BLYP gives neutral Cl on the Os site in OsTlCl6 (No. 166) (32 atoms/cell) a net spin moment of the cell of 3 μB and a largest spin moment on one atom of 1.730 μB. PBEsol predicts that the (1 0 0) facet of tetragonal double perovskite strontium zinc tungstate (film 11.1 angstroms in thickness) has a theoretical band gap of 2.46 eV. r²SCAN gives Sc2Pd2Pb (No. 127) a density of states within about 0.4 eV of the Fermi level of 0.482 states/eV per atom. HSE06 gives Ge incorporated on the Si sublattice in chalcopyrite-type zinc silicon phosphide (sublattice concentration 1/8) (remark: doubtful: it includes the strain energy of another functional's geometry) a substitution energy of 0.46 eV. HSE06 gives the (1 0 0) facet of Sc4GeO8 (No. 12) (film 10.1 angstroms in thickness) an ionization energy of 9.33 eV. HSE06 predicts that the (11-20) facet of SrVZnF6 (No. 149) (film 5.4 angstroms in thickness) has a largest spin moment on one atom of 2.343 μB. HSE06 predicts that the (100) surface of U2Ru2Sn (P4/mbm) (7.5 Å film) has a work function of 3.22 eV. HSEsol predicts that Mn substituting for Cr in Y2CrFe (R3m) (1 in 7) has a density of states within about 0.4 eV of the Fermi level of 0.686 states/eV per atom. HSE06+D3(BJ) predicts that Br substituting for Se (site 1 of 3) in TaSn2S3Se3 (P3m1) (8.33% Br) has a density of states within about 0.4 eV of the Fermi level of 0.260 states/eV per atom. HSE06 gives Nb incorporated on the Ta sublattice (next to 3 Mo and 11 Ta) in Ta6Mo (No. 166) (sublattice concentration 1/24) a substitution energy of 0.08 eV. BEEF-vdW gives neutral interstitial H in Ag3Zn4Al4 (No. 2) (33 atoms/cell) a density of states within about 0.4 eV of the Fermi level of 0.292 states/eV per atom. r²SCAN predicts that ordered Ba0.5Sr0.5Ir (No. 26) has a formation energy of -0.32 eV per atom. HSE06 gives Sc3Au2Cu (P-3m1) a density of states within about 0.4 eV of the Fermi level of 0.498 states/eV per atom. MACE-MPA-0 (machine-learned potential) predicts that BaAg2SiSe2Te2 (No. 42) has a volume of 30.0 Å³ per atom. HSE06 predicts that the (1 1 0) facet of Nb3W4Mo4 (No. 12) (film 8.9 angstroms in thickness) has a theoretical band gap of 0.00 eV. PBEsol gives the (1 0 0) facet of Sr2CuO2ClBr (No. 107) (film 3.9 angstroms in thickness) a density of states within about 0.2 eV of the Fermi level of 0.248 states/eV per atom. PBEsol gives Si incorporated on the Sb sublattice (4-fold site) in Sr2Ag4BiSb3 (No. 21) (sublattice concentration 1/9) (remark: doubtful) a substitution energy of 0.71 eV. PET-OMAD-S (machine-learned potential) predicts that LiSn3BiTe5 (No. 160) has a lowest optical phonon at the zone centre (negative if imaginary) of 30.98 cm⁻¹. PBEsol gives KSrBr3 (No. 148) a bulk modulus of 15 GPa. HSEsol predicts that the (1 0 0) facet of Nb2WMo6 (No. 12) (film 12.1 angstroms in thickness) has a theoretical band gap of 0.00 eV. As measured, Ga0.75Al0.25N (alloy) has an optical gap of 4.2 eV (film, nanostructure, 10 K, approximate absorption edge, waveguide layer in GaN quantum dot heterostructure, photoluminescence excitation). r²SCAN gives the (11-20) facet of ordered Ga0.75Al0.25N (No. 160) (film 4.7 angstroms in thickness) a theoretical band gap of 1.67 eV. r²SCAN predicts that TaVCrCo (No. 139) (remark: doubtful) has a formation energy of -0.06 eV per atom. HSE06 predicts that Ca3LaGe2 (No. 26) has a theoretical band gap of 0.00 eV. AM05 gives Ni incorporated on the Fe sublattice in monoclinic ferric arsenate (sublattice concentration 1/8) (remark: not the ground state) a largest spin moment on one atom of 3.941 μB.